DFT results

We ran HSE06 on a vacancy on the zirconium sublattice in monoclinic ZrO2 (charge -1, spin 1/2, about C1 symmetry, nucleus: Zr with 7 O at 2.04 to 2.39 Å, 3.34 Å from the atom with the most spin) (remark: the state is in doubt) and found that its quadrupole coupling eQVzz/h of ⁹¹Zr is -43.5 MHz, its field-gradient asymmetry η is 0.45, its net spin on the atom (in its Voronoi cell) is -0.002 electrons, its net s spin on the atom (in its PAW sphere) is -0.001 electrons and its net d spin on the atom (in its PAW sphere) is -0.001 electrons. We ran PBEsol on HSE06 geometries on a vacancy on the oxygen sublattice in ordered Hf0.5Zr0.5O2 (Pc) (polar orthorhombic phase, Hf and Zr in alternate (001) planes, charge -1, spin 1/2, on the O site with 2 Hf and 2 Zr at a mean 2.19 Å, about C1 symmetry, nucleus: Zr with 6 O at 2.10 to 2.26 Å, 3.33 Å from the atom with the most spin) (remark: not checked against measurements) and found that its quadrupole coupling eQVzz/h of ⁹¹Zr is -35.5 MHz. When a vacancy of Zr in ZrSiO4 (I41/amd) (charge +1, spin 1/2, about C1 symmetry, nucleus: Zr with 8 O at 2.00 to 2.38 Å, 2.38 Å from the atom with the most spin) is calculated with PBEsol on HSE06 geometries (remark: the state is in doubt; the sign means little, as η is near 1), the quadrupole coupling eQVzz/h of ⁹¹Zr is -37.2 MHz. When zirconium on the aluminum site in alpha-Al2O3 (R-3c) (charge 0, spin 1/2, about C1 symmetry, nucleus: Zr with 6 O at 1.99 to 2.19 Å, part of the defect and with the most spin) is calculated with DD-PBE0 on HSE06 geometries (remark: not checked against measurements), the quadrupole coupling eQVzz/h of ⁹¹Zr is -51.5 MHz.